Simulation summary

amorphous mixed oxide of indium, gallium and zinc in the atomic proportions 2:3:1, Ga atom (bonded to 4 O; to 5 O without the defect; 2.17 Å from the defect) at an O vacancy (charge +2; the missing O was bonded to 1 In and 2 Ga; nearest metals Ga at 2.2 Å, In at 2.2 Å, Ga at 2.8 Å, Zn at 3.0 Å and In at 3.1 Å)
functional: r2SCAN
remark: not checked against measurements; a learned potential made the glass; without the cell's charged background, about 0.2 eV higher per unit of positive charge; with the core hole its sign may differ
initial-state ΔBE(Ga 1s) vs. the Ga mean in the defect-free film: 0.51 eV
initial-state Ga 1s core-level shift (CLS) from the same atom's binding energy in the pristine structure: 0.11 eV